DFT results

RPA@r²SCAN gives NiSb2 (nickel diantimonide) (space group Fm-3m, #225) a formation energy of 0.0 eV per atom. As measured, NiSb2 (ε, Pnnm) has a formation enthalpy of -74.1 kJ/mol.